{"formula": "gas-phase reaction TaCl4(dmp) → TaCl4 + dmp", "case": "dmp: 3-dimethylaminopropyl", "xc": "a collision-limit estimate on ωB97M(2)//PBE0-D3(BJ)", "remark": "not checked against measurements", "log10(k∞,max/s⁻¹) at 200 °C": -13.9, "log10(k∞,max/s⁻¹) at 300 °C": -7.7, "log10(k∞,max/s⁻¹) at 400 °C": -3.4}
{"formula": "the gas-phase reaction PH2(vinyl) → PH2 + vinyl", "xc": "a collision-limit estimate on ωB97M(2)//PBE0-D3(BJ)", "remark": "not checked against measurements", "log10(k∞,max/s⁻¹) at 200 °C": -19.4, "log10(k∞,max/s⁻¹) at 300 °C": -12.8, "log10(k∞,max/s⁻¹) at 400 °C": -8.1}
{"formula": "gas-phase reaction HfCl3(SMe) → HfCl3 + SMe", "xc": "a collision-limit estimate on CCSD(T)//PBE0-D3(BJ)", "remark": "not checked against measurements", "log10(k∞,max/s⁻¹) at 200 °C": -22.8, "log10(k∞,max/s⁻¹) at 300 °C": -15.7, "log10(k∞,max/s⁻¹) at 400 °C": -10.6}
{"formula": "the gas-phase reaction WOF4(NH2Me) → WOF4 + MeNH2", "xc": "a collision-limit estimate on CCSD(T)//PBE0-D3(BJ)", "remark": "not checked against measurements", "log10(k∞,max/s⁻¹) at 200 °C": 4.5, "log10(k∞,max/s⁻¹) at 300 °C": 6.8, "log10(k∞,max/s⁻¹) at 400 °C": 8.4}
{"formula": "the gas-phase reaction AlMe2Cl(AsH3) → AlMe2Cl + AsH3", "xc": "a collision-limit estimate on CCSD(T)//PBE0-D3(BJ)", "remark": "not checked against measurements; at the collision or kT/h limit", "log10(k∞,max/s⁻¹) at 200 °C": 13.0}
{"formula": "the gas-phase reaction [Au(triaz)]2 → 2 Au(triaz)", "case": "triaz: 1,3-diisopropyltriazenido", "xc": "a collision-limit estimate on PBE0-D3(BJ)", "remark": "not checked against measurements", "log10(k∞,max/s⁻¹) at 200 °C": -26.4, "log10(k∞,max/s⁻¹) at 300 °C": -18.0, "log10(k∞,max/s⁻¹) at 400 °C": -12.1}
{"formula": "gas-phase reaction CrCl2 → CrCl + Cl", "xc": "a collision-limit estimate on CCSD(T)//PBE0-D3(BJ)", "remark": "not checked against measurements; a large T1 diagnostic", "log10(k∞,max/s⁻¹) at 200 °C": -26.9, "log10(k∞,max/s⁻¹) at 300 °C": -19.5, "log10(k∞,max/s⁻¹) at 400 °C": -14.2}
{"formula": "the gas-phase reaction InH2Cl → InH2 + Cl", "xc": "a collision-limit estimate on ωB97M(2)//PBE0-D3(BJ)", "remark": "not checked against measurements", "log10(k∞,max/s⁻¹) at 200 °C": -29.1, "log10(k∞,max/s⁻¹) at 300 °C": -21.2, "log10(k∞,max/s⁻¹) at 400 °C": -15.7}
{"formula": "gas-phase reaction SiMe3(NMe2) → SiMe2(NMe2) + Me", "xc": "a collision-limit estimate on ωB97M-V//PBE0-D3(BJ)", "remark": "not checked against measurements", "log10(k∞,max/s⁻¹) at 200 °C": -24.1, "log10(k∞,max/s⁻¹) at 300 °C": -16.7, "log10(k∞,max/s⁻¹) at 400 °C": -11.5}
{"formula": "gas-phase reaction Ti(NMe2)3(NEt2) → Ti(NMe2)2(NEt2) + NMe2", "xc": "a collision-limit estimate on ωB97M(2)//PBE0-D3(BJ)", "remark": "not checked against measurements", "log10(k∞,max/s⁻¹) at 200 °C": -18.1, "log10(k∞,max/s⁻¹) at 300 °C": -11.5, "log10(k∞,max/s⁻¹) at 400 °C": -6.9}
{"formula": "gas-phase reaction AsMe2(OEt) → AsMe2 + OEt", "xc": "a collision-limit estimate on CCSD(T)//PBE0-D3(BJ)", "remark": "not checked against measurements", "log10(k∞,max/s⁻¹) at 200 °C": -13.9, "log10(k∞,max/s⁻¹) at 300 °C": -8.0, "log10(k∞,max/s⁻¹) at 400 °C": -3.9}
{"formula": "gas-phase reaction WF5Cl → WF4Cl + F", "xc": "a collision-limit estimate on r2SCAN-D4//PBE0-D3(BJ)", "remark": "not checked against measurements", "log10(k∞,max/s⁻¹) at 200 °C": -35.6, "log10(k∞,max/s⁻¹) at 300 °C": -26.2, "log10(k∞,max/s⁻¹) at 400 °C": -19.7}
{"formula": "gas-phase reaction HfEt(OMe)3 → HfEt(OMe)2 + OMe", "xc": "a collision-limit estimate on ωB97M(2)//PBE0-D3(BJ)", "remark": "not checked against measurements", "log10(k∞,max/s⁻¹) at 200 °C": -37.3, "log10(k∞,max/s⁻¹) at 300 °C": -27.3, "log10(k∞,max/s⁻¹) at 400 °C": -20.3}
{"formula": "gas-phase reaction Cu(NH2) → Cu + NH2", "xc": "a collision-limit estimate on PBE0-D3(BJ)", "remark": "not checked against measurements", "log10(k∞,max/s⁻¹) at 200 °C": -10.6, "log10(k∞,max/s⁻¹) at 300 °C": -6.0, "log10(k∞,max/s⁻¹) at 400 °C": -2.8}
{"formula": "the gas-phase reaction Cu(guan) → Cu + guan", "case": "guan: N,N'-diisopropyl-2-dimethylamidoguanidinato", "xc": "a collision-limit estimate on PBE0-D3(BJ)", "remark": "not checked against measurements", "log10(k∞,max/s⁻¹) at 200 °C": -9.6, "log10(k∞,max/s⁻¹) at 300 °C": -4.9, "log10(k∞,max/s⁻¹) at 400 °C": -1.7}
{"formula": "gas-phase reaction Nb(NH2)5 → Nb(NH2)4 + NH2", "xc": "a collision-limit estimate on ωB97M(2)//PBE0-D3(BJ)", "remark": "not checked against measurements", "log10(k∞,max/s⁻¹) at 200 °C": -12.6, "log10(k∞,max/s⁻¹) at 300 °C": -7.2, "log10(k∞,max/s⁻¹) at 400 °C": -3.4}
{"formula": "gas-phase reaction TaCl4(NEtMe) → TaCl4 + NEtMe", "xc": "a collision-limit estimate on CCSD(T)//PBE0-D3(BJ)", "remark": "not checked against measurements", "log10(k∞,max/s⁻¹) at 200 °C": -15.6, "log10(k∞,max/s⁻¹) at 300 °C": -9.5, "log10(k∞,max/s⁻¹) at 400 °C": -5.2}
{"formula": "gas-phase reaction Ca(OAc)2 → Ca(OAc) + OAc", "xc": "a collision-limit estimate on PBE0-D3(BJ)", "remark": "not checked against measurements", "log10(k∞,max/s⁻¹) at 200 °C": -38.9, "log10(k∞,max/s⁻¹) at 300 °C": -28.7, "log10(k∞,max/s⁻¹) at 400 °C": -21.5}
{"formula": "the gas-phase reaction AlH3(py) → AlH3 + pyridine", "case": "py: pyridine", "xc": "a collision-limit estimate on PBE0-D3(BJ)", "remark": "not checked against measurements", "log10(k∞,max/s⁻¹) at 200 °C": 2.3, "log10(k∞,max/s⁻¹) at 300 °C": 4.8, "log10(k∞,max/s⁻¹) at 400 °C": 6.5}
{"formula": "the gas-phase reaction [Ba(OEt)2]2 → 2 Ba(OEt)2", "xc": "a collision-limit estimate on ωB97M-V//PBE0-D3(BJ)", "remark": "not checked against measurements", "log10(k∞,max/s⁻¹) at 200 °C": -3.0, "log10(k∞,max/s⁻¹) at 300 °C": 1.2, "log10(k∞,max/s⁻¹) at 400 °C": 4.0}
{"formula": "gas-phase reaction WCl3(OiPr)3 → WCl3(OiPr)2 + OiPr", "xc": "a collision-limit estimate on ωB97M(2)//PBE0-D3(BJ)", "remark": "not checked against measurements", "log10(k∞,max/s⁻¹) at 200 °C": -14.2, "log10(k∞,max/s⁻¹) at 300 °C": -8.1, "log10(k∞,max/s⁻¹) at 400 °C": -3.8}
{"formula": "gas-phase reaction SeMe(iPr) → SeMe + iPr", "xc": "a collision-limit estimate on ωB97M-V//PBE0-D3(BJ)", "remark": "not checked against measurements", "log10(k∞,max/s⁻¹) at 200 °C": -8.0, "log10(k∞,max/s⁻¹) at 300 °C": -3.3, "log10(k∞,max/s⁻¹) at 400 °C": 0.0}
{"formula": "gas-phase reaction AlMe2(OCH2CF3) → AlMe2 + OCH2CF3", "xc": "a collision-limit estimate on ωB97M-V//PBE0-D3(BJ)", "remark": "not checked against measurements", "log10(k∞,max/s⁻¹) at 200 °C": -37.2, "log10(k∞,max/s⁻¹) at 300 °C": -27.3, "log10(k∞,max/s⁻¹) at 400 °C": -20.4}
{"formula": "gas-phase reaction [HfH4]2 → 2 HfH4", "xc": "a collision-limit estimate on ωB97M-V//PBE0-D3(BJ)", "remark": "not checked against measurements", "log10(k∞,max/s⁻¹) at 200 °C": -0.9, "log10(k∞,max/s⁻¹) at 300 °C": 2.0, "log10(k∞,max/s⁻¹) at 400 °C": 4.0}